Simulation summary

When a Zn atom (with a share of the trapped electrons; neighbours O at 1.97, 1.99 and 2.05 Å; nearest metal Ga at 2.34 Å; 2.59 Å from the defect) at interstitial H (charge -1; as a hydroxyl; nearest metals Zn at 2.5 Å, Zn at 2.6 Å, Zn at 3.0 Å, Ga at 3.0 Å and Zn at 3.2 Å) in amorphous Ga-Zn mixed oxide with a molar Ga-to-Zn ratio of 1:1 is calculated with HSE06 ΔSCF on r2SCAN geometries (remark: not checked against measurements; a learned potential made the glass; metals trap two of the electrons; without the cell's charged background, about 0.2 eV higher per unit of positive charge), the Zn 2p core-level binding energy shift relative to the Zn average in the defect-free film is -0.14 eV.
When H_i in rutile (titanium dioxide) (total magnetic moment 0 μB for q = +1 and 1 μB for q = 0) is calculated with DD-r2SCAN (remark: depends on the cell's size; from an extrapolated curve; such values missed their lab check), the structural relaxation energy of the q = 0 state from the atomic positions of the q = +1 state is 0.80 eV and the electron–phonon coupling strength (Huang–Rhys factor) in charge state 0, from the geometry of charge state +1 is 22.
We ran DFT-HSE06 on a nearest-neighbor N_O–Va_Al pair in theta-alumina [C2/m] (charge -3, spin 1/2, on the Al site with 4 O at a mean 1.77 Å and the O site with 3 Al at a mean 1.83 Å, about Cs symmetry, nucleus: Al with 4 O at 1.75 to 1.78 Å, 4.25 Å from the atom with the most spin) and found that its ²⁷Al quadrupolar coupling constant is 5.12 MHz, its EFG asymmetry (Vxx − Vyy)/Vzz is 0.27, its Voronoi spin population of the atom is 0.002 electrons, its Ns↑ − Ns↓ in the atom's PAW sphere is 0.001 electrons and its integrated p spin density inside the atomic PAW sphere is 0.001 electrons.
When water attack that cleaves the Hf–N bond of the oxidized hafnium nitride surface model HfF3-NH2 in an aqueous medium (+3 explicit H2O, pure H2O, hydrolysis) is calculated with LC-ωPBE-D3(BJ)/SMD//B3LYP-D4 (remark: this method missed its lab check; the change with temperature is unreliable; the metal has fewer neighbors than in many solids, so may react far more easily than its film; the metal may hold too few waters; ωB97M-V's barriers on metals are below measured ones), the per-bond log10 TST rate (rate in s⁻¹) in water alone at T = 80 °C is 5.4 and the per-bond log10 TST rate (rate in s⁻¹) in water alone at T = 160 °C is 6.8.
We ran PBEsol ΔSCF on r2SCAN+rVV10 geometries on an S atom (in C8H21HfN2S; bonded to H and Hf; accepting an H bond from O) of the adsorbed product of the step O-Hf(NEt2)3* + H2S → O-Hf(NEt2)2(SH)* + HNEt2 (earlier: Hf(NEt2)4 binds at O-H and loses NEt2 as HNEt2) on low-cristobalite SiO2 (101) facet terminated by single silanols at 4.9/nm² (areal coverage of 0.61 per square nanometer) (remark: its lab check passed, but had no case like this; the product may have lower forms) and found that its binding energy Eb of the sulfur 2p3/2 level with respect to the vacuum level of the surface without adsorbates (calibrated to one measured line) is 167.47 eV.
When a nearest-neighbor Be_Ga–Mg_Ga pair in gallium nitride (charge -1, spin 1/2, about C1 symmetry, nucleus: N with 1 Be at 1.83 Å and 3 Ga at 1.94 to 1.96 Å, 2.79 Å from the atom with the most spin) is calculated with PBEsol on HSE06 geometries, the isotropic ¹⁴N hfcc is 10.1 MHz, the ¹⁴N dipolar HFCC A_dip (A∥ = A_iso + 2A_dip) is 5.44 MHz and the Voronoi spin population of the atom is 0.109 electrons.
We ran r2SCAN with half a core hole on an O atom (neighbours Zn at 1.97 Å (which has 4 O), Zn at 2.02 Å (4 O), Zn at 2.12 Å (5 O), In at 2.44 Å (6 O)) in amorphous In-Zn mixed oxide with a molar In-to-Zn ratio of 1:2 (quenched structure 3, no defects, broadening of 1 eV, energy axis shifted so the ZnO peak matches experiment) (remark: not checked against measurements; a learned potential made the glass) and found that its σ_peak (O K-edge absorption, 1st of 4 peaks) is 1.09 Mb, its maximum cross-section σ_max of O K-edge absorption peak 2 of 4 is 1.01 Mb, its O K-edge XANES intensity at the top of peak 3 of 4 (as a cross section) is 0.82 Mb and its photoabsorption cross-section σ at O K-edge peak 4 of 4 is 0.56 Mb.
We ran r2SCAN+rVV10 on hexafluoroacetylacetone (enol) adsorbed on Si(111), with one CH3 on each top Si atom (coverage 0.87 per nm², intact) and found that its net Bader charge of the adsorbate is -0.04 e and its E_vac(after adsorption) − E_vac(before adsorption) is 0.08 eV.